DFT results

exchange reaction ScCl₃(g) + Zn(C₂H₅)₂(g) → Sc(C₂H₅)Cl₂(g) + Zn(C₂H₅)Cl(g) by collision-limit rate theory on PW6B95-D3(BJ)//ωB97X-D3(BJ) (remark: not checked against measurements; no saddle was found, and the real rate may be far lower) => upper limit to log₁₀ k at 100 °C (high-pressure limit, k in cm³ molecule⁻¹ s⁻¹) -13.6, upper limit to log₁₀ k at 200 °C (high-pressure limit, k in cm³ molecule⁻¹ s⁻¹) -12.6, upper limit to log₁₀ k at 300 °C (high-pressure limit, k in cm³ molecule⁻¹ s⁻¹) -11.9, upper limit to log₁₀ k at 400 °C (high-pressure limit, k in cm³ molecule⁻¹ s⁻¹) -11.5
the first intermediate in the aqueous cleavage of the Si-N bond of Si(NH2)2-NH in the ring Si(NH2)2NH(SiH2NH)2 (a cluster model of silicon nitride) by acid hydrolysis with H3O⁺, 3 further explicit waters, etchant at 1 mol/L, associative path; at this point: adduct by ωB97M-V/SMD//B3LYP-D4 => WBI of the Si–N bond to the leaving group 0.70, IAO net charge q(Si) of the central atom 1.71 e, IAO charge on the leaving N -1.17 e, Wiberg bond index of the newly formed Si–O bond 0.39